Simulation summary

ring-C6 adsorbed on Ir(211), ring-C6: a ring of bare carbon atoms; rev-vdW-DF2; net Bader charge on the adsorbate -1.02 e; work function change on adsorption (one adsorbate per 1.09 nm²) -0.01 eV; highest harmonic wavenumber of the adsorbate 1266 cm-1
bare Co(0001), ordered monolayer of the thiol C8H18S (R-SH → RS* + ½ H2, R = octyl), 4.76 molecules per nm², 1 per cell; rev-vdW-DF2 (remark: not checked against measurements); reaction energy per molecule (from the uncoated surface and the gas, negative if favourable) -2.31 eV; reaction energy per area (from the uncoated surface and the gas, negative if favourable) -11.0 eV/nm²; work function of the uncoated surface 5.22 eV
wurtzite AlN with Mg on 4.17% of the cation sites and O on 4.17% of the anion sites, stress-free, one quasi-random Al46Mg2N46O2 cell, single domain; DFT (r2SCAN) (remark: not checked against measurements); elastic constant C11 393 GPa; elastic constant C12 136 GPa; elastic constant C13 106 GPa; elastic constant C33 364 GPa; elastic constant C44 119 GPa
CuAl2 (I4/mcm), C migration by the interstitial mechanism; RPBE on rescaled r²SCAN geometries (remark: not checked against measurements); migration barrier for diffusion along [001] (without zero-point energy) 0.78 eV; migration barrier for diffusion along [001] (with zero-point energy from r2SCAN) 0.75 eV
α-Al2O3 (R-3c, No. 167), phosphorus on the oxygen site, net magnetization 0 μB (q = +3), 1 μB (q = +2), metastable geometry for q = +2; HISS + one-dimensional multiphonon theory with HSE06 coupling (remark: it has rearranged away from the named sites; one charge is never the lowest (negative U); one vibration describes it poorly; other routes probably dominate; depends on where the coupling is taken; such values missed their lab check badly, and real capture can be far faster); direct multiphonon capture cross-section at 300 K (electron capture at charge +3) 1.6e-21 cm²
amorphous indium gallium zinc oxide with an atomic ratio of In:Ga:Zn = 1:2:1, In atom (neighbours O at 2.09, 2.14, 2.16, 2.18, 2.21 and 2.31 Å; nearest metal In at 3.16 Å; 4.62 Å from the defect) at an O vacancy (charge +1; the missing O was bonded to 1 In, 2 Ga and 1 Zn; nearest metals Ga at 1.8 Å, In at 1.9 Å, Ga at 2.5 Å, Zn at 2.6 Å and Ga at 3.8 Å); LAK on r²SCAN geometries (remark: not checked against measurements; a learned potential made the glass; the isotropic part lacks core polarization; this form is never the stable one in HSE06); isotropic ¹¹⁵In hyperfine coupling 67.5 MHz; principal ¹¹⁵In hyperfine value (smallest in size) 64.5 MHz; principal ¹¹⁵In hyperfine value (middle in size) 64.8 MHz; principal ¹¹⁵In hyperfine value (largest in size) 73.1 MHz
H-free amorphous silicon oxycarbide with 9 at.% C (Si42C10O64 model), reaction Si-O + HF → Si-F + H-O of one molecule with one Si-O bond, for one representative 1.61 Å Si–O bond, attacked Si coordinated by 4 O, leaving O by 2 Si, Si–O–Si angle 122°; rev-vdW-DF2 on r²SCAN+rVV10 geometries (remark: the same calculation in r2SCAN+rVV10 missed its lab check on reaction energies; the glass is a bond-switching model; the attacked bond doesn't fully break); reaction energy (from the free gas and the empty glass, negative if favourable) 0.16 eV
Cp-to-CHCHCHCHCH conversion on Ru(0001) (both species adsorbed); non-spin-polarized r²SCAN+rVV10//rev-vdW-DF2 (remark: the same calculation in rev-vdW-DF2 missed its lab check; these minima needn't be the lowest); forward barrier from the local minimum just before the transition state 0.933 eV; reverse barrier from the local minimum just after the transition state 0.957 eV
layered hexagonal GaN alloyed with La (33.3% of the cation sublattice), flat layers imposed, zero stress, one Ga32La16N48 special quasirandom structure (SQS); r²SCAN+rVV10 (remark: not checked against measurements); lattice constant a 3.580 Å; lattice constant c 5.343 Å
a-HfO2 with a surface OH coverage of 6.7 per nm², reaction O-H* + Hf(OtBu)4 → O-Hf(OtBu)3* + tBuOH (Hf(OtBu)4 = tetrakis(tert-butoxo)hafnium) at a full inhibitor layer of butanethiol (bound by BuSH + OH* → C4H9S* + H2O; 3.3 per nm²), less one molecule per cell,, 1.19 nm² slab cell, gas phase at 10 Pa; transition-state theory on optB88-vdW//r²SCAN+rVV10 (remark: not checked against measurements; an unconfirmed saddle; one patch of a glass that a learned potential made; with estimated vibrations); log10 of the reverse rate constant in s⁻¹ (250 °C) 11.6; log10 of the reaction probability per collision (250 °C) -0.9
4H-SiC (P63mc), O on C's site next to a vacancy of C, 4H polytype, charge +1, spin 1/2, on the hexagonal site of C and the quasi-cubic site of C, about Cs symmetry, nucleus: Si with 4 C at 1.88 to 1.93 Å, 3.12 Å from the atom with the most spin, mean of 2 alike; DD-PBE0 on HSE06 geometries; net spin on the atom (in its Voronoi cell) 0.006 electrons
gaseous RhF(CO)3⁺, doublet, cation of: tricarbonylfluororhodium; ωB97X-D3(BJ); zero-point energy 0.731 eV; lowest harmonic wavenumber 79 cm-1; highest harmonic wavenumber 2364 cm-1
amorphous SiO2 with 4.1 Si-CH3 per nm², C atom (in C11H20O2; bonded to 2 C and O) of reacted 2,2,6,6-tetramethyl-3,5-heptanedione (enol) (turned into C12H23O2 (with CH3 from the slab, on Si)), coverage 0.34 per nm²; r²SCAN on r²SCAN+rVV10 geometries (remark: one small patch, and a learned potential made the glass; other products may be lower); Bader charge of C (ground state) 0.47 e; Bader charge of C (with the core hole, counting its charge) -0.61 e; adsorbate's gain of Bader electrons with the core hole (which overstates the charge transfer) 0.17
S at the Σ3 (111)[1-10] symmetric tilt grain boundary (coherent twin) in fcc Rh, substituting for Rh, 5.33 solute atoms per nm²; PBEsol + Landauer transport (remark: the same calculation in r2SCAN missed its lab check on pure metals' clean boundaries; may not be converged); specific resistance added to the clean boundary's 0.384 fΩ m²; specific resistance 0.462 fΩ m²; mean electron reflection probability 50.5 %; Landauer conductance per area 1.092 ×10¹⁵ S/m²
ScCu2Si2 (I4/mmm); DFT (r2SCAN) (remark: not checked against measurements); ballistic conductance per area (across the (001) plane) 0.387 ×10¹⁵ S/m²; ballistic conductance per area (across the (100) plane) 0.415 ×10¹⁵ S/m²; ballistic conductance per area (across the (110) plane) 0.400 ×10¹⁵ S/m²; ballistic conductance per area (across the (101) plane) 0.415 ×10¹⁵ S/m²; ballistic conductance per area (across the (111) plane) 0.399 ×10¹⁵ S/m²; ballistic conductance per area (mean over all planes) 0.407 ×10¹⁵ S/m²
interstitially incorporated Ru in amorphous TiB2, largest-void insertion with ionic relaxation, mean of the per-site values; RPBE on r²SCAN geometries (remark: not checked against measurements; a learned potential made the glass; the glass settled further at some sites); solution energy (against bulk Ru) -1.01 eV
the reaction SiClI3* → SiClI2* + I* on Si-terminated TaSi2(10-12); r²SCAN+rVV10//rev-vdW-DF2 (remark: the same calculation in rev-vdW-DF2 missed its lab check); activation barrier from the adsorbed reactant 0.21 eV; energy of the transition state relative to the gas-phase reactant -0.48 eV
Si2N2O (Cmc21, No. 36), nitrogen-site vacancy, charge 0, spin 1/2, about C1 symmetry, nucleus: N with 3 Si at 1.71 to 1.73 Å, 1.72 Å from the atom with the most spin; r²SCAN on HSE06 geometries (remark: a lower, rearranged state exists; the state is in doubt); quadrupole coupling eQVzz/h of ¹⁴N -1.95 MHz; net spin on the atom (in its Voronoi cell) 0.036 electrons
gas-phase reaction WCl5 + SiH3OSiOSiH3 → W(SiCl(OSiH3)2)Cl4, second reactant: a molecular model of a twofold Si, which is a silylene; surface modeled: silica; ωB97M-V//ωB97X-D3(BJ) (remark: not checked against measurements; the new group bends back onto the metal, which a surface may not allow; strong spin-orbit coupling is left out; the bond is only partly broken in the product); reaction enthalpy at 298 K -182.8 kJ/mol; Gibbs energy of reaction at 100 °C and 1 bar -109.7 kJ/mol; Gibbs energy of reaction at 200 °C and 1 bar -90.1 kJ/mol; Gibbs energy of reaction at 300 °C and 1 bar -70.6 kJ/mol; Gibbs energy of reaction at 400 °C and 1 bar -51.2 kJ/mol
gas-phase abstraction Al(CH3CH(CH3)O)(CH3)2 + OH → Al(CH3CH(CH2)O)(CH3)2 + H2O; PW6B95-D3(BJ)//ωB97X-D3(BJ) (remark: the same calculation in ωB97M-V missed its lab check on activation energies; the saddle lies below the separated products); activation enthalpy at 298 K (from separated reactants, doublet path) -95.9 kJ/mol
polar orthorhombic Hf0.5Zr0.5O2 whose cation sites are 6.25% Gd and 6.25% Ga, with 3.12% of the O sites vacant to compensate, fully relaxed, one Hf14Zr14Gd2Ga2O62 special quasirandom structure (SQS), single-domain, x_1 along the long axis and x_3 along P, with P referenced to fluorite; hybrid DFT (HSE06) (remark: not checked against measurements); piezoelectric constant d33 -2.4 pm/V; piezoelectric constant d31 -3.4 pm/V; piezoelectric constant d32 -1.5 pm/V; piezoelectric constant d15 -1.9 pm/V; piezoelectric constant d24 6.9 pm/V; piezoelectric constant d33,f of a clamped film (along c) -3.67 pm/V
free-standing ZrO2 slab (parent phase: polar orthorhombic Pca21, orientation: (001), cation layers: 6), polar c axis, 1×2 supercell, 1 OH⁻ adsorbed on the positive surface and as many H⁺ on the negative surface per 53 Å² cell; HSE06 on r²SCAN+rVV10 geometries (remark: not checked against measurements; sensitive to the arrangement of H); vacuum level at the polarization's positive face minus that at its negative face 1.31 eV
hydroxylated wurtzite ZnO(10-10), with 3.0 terminal OH, 3.0 bridging OH and 3.0 H2O per nm², reaction O-H* + Hf(NEtMe)4 → O-Hf(NEtMe)3* + HNEtMe (first ligand exchange), 1.34 nm² supercell; RPBE//r²SCAN+rVV10 (remark: r2SCAN+rVV10 missed its lab check on barriers; a barrierless path may exist); activation barrier (from the adsorbed state) 0.00 eV; transition-state energy (relative to the separated reactants) 1.32 eV; reverse barrier (from the adsorbed products) 0.36 eV
gaseous CH2Cl, name: chloromethyl radical; PBE0-D3(BJ)//ωB97X-D3(BJ) (remark: not checked against measurements); vertical ionization energy 8.98 eV; vertical electron affinity -0.10 eV; anion vertical detachment energy 1.43 eV
H atom transfer from adsorbed CH3NCNCH3 to the Si-terminated CoSi2(111) surface, leaving CH3NCNCH2*; rev-vdW-DF2; C-H distance in the transition state (breaking bond) 1.54 Å; magnitude of the transition state's imaginary frequency (rigid slab) 893 cm-1; net Bader charge on the adsorbate in the transition state -0.92 e; zero-point correction to the forward barrier -0.22 eV
MoP (P-6m2, No. 187), self-supporting film (orientation (0001), thickness 1.11 nm), thickness 7 atomic layers, two Mo-terminated surfaces, plus an ordered top-side N adlayer, areal density 5.5 at./nm², T = 300 K, I ∥ [1-100]; PBEsol + non-self-consistent spin-orbit coupling on rescaled r²SCAN geometries (remark: not checked against measurements); ballistic conductance per width 7.17 G₀/nm; ballistic conductance per cross-sectional area 0.503 ×10¹⁵ S/m²; ratio to the bulk's ballistic conductance per area 0.812; ratio to the bulk's conductivity (at the same constant relaxation time) 0.350; ratio to the clean film's ballistic conductance (along the same crystal direction) 0.733
gas-phase ion-pair formation e⁻ + GeF(dmamp) → GeF⁻ + dmamp⁺ (rearranged) + e⁻, dmamp: 1-dimethylamino-2-methyl-2-propoxo; B2GP-PLYP-D3(BJ)//ωB97X-D3(BJ) (remark: not checked against measurements); thermochemical threshold energy at 0 K 8.55 eV
diamond cubic Si (Fd-3m), interstitial C next to interstitial F, charge 0, Cs symmetry; RPBE at r²SCAN's lattice; bond length F-Si (at the defect, 64-site cell, one k-point) 1.684 Å; mean distance from C to 2 Si neighbours (for the defect's C, 64-site cell, one k-point) 1.818 Å
gas-phase reaction Al(CH3CH(CH2)CH3)2F → Al(CH3CH(CH2)CH3)2 + F; ωB97M(2)//PBE0-D3(BJ) (remark: not checked against measurements); reaction enthalpy at 298 K 667.9 kJ/mol
2,2,6,6-tetramethyl-3,5-heptanedione (enol) adsorbed on β-Si3N4(0001) with 6.0 NH2 and 6.0 NH per nm², molecularly adsorbed at 0.67 per nm²; r²SCAN+rVV10; shortest hydrogen bond (N-H···O, from the surface's H to the acceptor) 2.23 Å
gas-phase ligand exchange Cu(Me-amd) + SiH3N(CH3)2 → Cu(N(CH3)2) + SiH3N(C(CH3)(NCH3))(CH3), Me-amd: N,N'-dimethylacetamidinate; PW6B95-D3(BJ)//ωB97X-D3(BJ) (remark: not checked against measurements); transition-state enthalpy at 298 K (relative to the separated reactants, singlet path, step 1 of 2) -77.6 kJ/mol
anatase (TiO2), nitrogen on the oxygen site paired with hydrogen in an interstitial position, charge +1, spin 1/2, about Cs symmetry, nucleus: O with 3 Ti at 1.92 to 1.99 Å, 2.61 Å from the atom with the most spin, mean of 2 alike; r²SCAN on HSE06 geometries (remark: this charge is never the stable one; in a test radical the isotropic part was over 25% off the all-electron value); isotropic ¹⁷O hyperfine coupling a -1.69 MHz; axial ¹⁷O hyperfine coupling b (A∥ = a + 2b) -2.05 MHz